We ran r²SCAN on ZrAu4Zn3 in R-3m, no. 166 and found that its volume is 17.0 Å3/atom. We ran r²SCAN on V4FeRu5 in P4/mmm, no. 123 and found that its absorptive part ε2 of the interband dielectric function averaged from 800 to 2500 nm is 37.